First-principles data

## CdInSbS (R3m), (11-20) surface, 8.8 Å film
HSEsol results
electron affinity χ: 3.76 eV

## Al4NPAs2 (Pmm2), S substituting for N, 1 in 4
DFT (LDA) results
ΔE_sub: -0.20 eV

## Ni2Sn3, (0001) film, about 12 Å thick
DFT-PBEsol results
E_vac − E_F: 3.98 eV

## SrRuOsO6 (P312), N replacing O (NO), 5.56% N doping
DFT-r2SCAN results
remark: doubtful
unit-cell parameter a: 5.264 Å
unit-cell parameter c: 5.223 Å
mean distance between the dopant and its 2 nearest neighbours: 1.834 Å
relative change in mean atomic volume: 0.064 %